Simulation summary

formula & space group & system & theory & remark & result \\
\hline
AlIn₄P₂As₃ & C2 & (100) face, film 4.7 angstroms in thickness & GGA-PBE & doubtful: it includes the strain energy of another functional's geometry & surface energy 0.9 J/m2 \\
ordered CdSe₀.₆Te₀.₄ & Imm2 & (100) face, film 9.0 angstroms in thickness & GGA-PBE & - & electron affinity 4.2 eV \\